DFT results

Crystal  Symmetry  System  Functional  Remark  Transverse orbital magnetoresistance Δρ/ρ (averaged over three axes, with field times mean free path at 100 T nm) [%]  Transverse orbital magnetoresistance Δρ/ρ (averaged over three axes, with field times mean free path at 1000 T nm) [%]  Longitudinal orbital magnetoresistance Δρ/ρ (averaged over three axes, with field times mean free path at 100 T nm) [%]  Longitudinal orbital magnetoresistance Δρ/ρ (averaged over three axes, with field times mean free path at 1000 T nm) [%]
Bi2Ge3Te6  R3m  r2SCAN structure  r2SCAN + Boltzmann transport with a constant mean free path  not checked against measurements; without dispersion, so weakly bound layers or chains may lie too far apart; its Fermi surface is small, so slight doping could change this greatly; it has a gap, or nearly one, in some functional, so may be no metal  6.1  140  2.0  28
Pt2In3  P-3m1  r2SCAN structure  r2SCAN + spin-orbit coupling + Boltzmann transport with a constant mean free path  not checked against measurements  0.73  24  0.31  8.5
rhombohedral nickel subselenide  -  structure optimized with r2SCAN  LAK + Boltzmann transport with a constant mean free path  not checked against measurements  0.40  18  0.12  5.5
antiperovskite Sc3TlC  -  structure optimized with r2SCAN  HSE06 + Boltzmann transport with a constant mean free path  not checked against measurements; its Fermi surface is small, so slight doping could change this greatly  6.8  260  1.6  12
C15 CaPd2  Fd-3m  r2SCAN structure  LAK + Boltzmann transport with a constant mean free path  not checked against measurements  2.2  70  1.2  25
YGaI  P-3m1, #164  structure optimized with r2SCAN  HSE06 + Boltzmann transport with a constant mean free path  not checked against measurements; without dispersion, so weakly bound layers or chains may lie too far apart; its Fermi surface is small, so slight doping could change this greatly  1.8  84  0.15  2.3
Zr2Ni2Sn  P42/mnm  r2SCAN structure  r2SCAN + Boltzmann transport with a constant mean free path  not checked against measurements  3.0  84  1.1  19
L12 ZrIr3  Pm-3m  r2SCAN structure  LAK + Boltzmann transport with a constant mean free path  not checked against measurements  0.76  26  0.36  7.0